First-principles data

r²SCAN, quasi-harmonic to first order run on sodium bismuth titanium oxide NaBiTi2O6 (R3) finished: average linear CTE at 300 K (r2SCAN) = 9.5 ppm/K, average linear thermal expansion coefficient from 300 to 1000 K calculated with r2SCAN = 10.4 ppm/K, Grüneisen γ (300 K, r²SCAN) = 1.16, isochoric temperature derivative of pressure at 300 K from r2SCAN = 3.22 MPa/K
r²SCAN, quasi-harmonic to first order run on Hf3GeO8 (I-42m) finished: average linear CTE at 300 K (r2SCAN) = 8.3 ppm/K, average linear thermal expansion coefficient from 300 to 1000 K calculated with r2SCAN = 9.5 ppm/K, Grüneisen γ (300 K, r²SCAN) = 1.96, isochoric temperature derivative of pressure at 300 K from r2SCAN = 5.53 MPa/K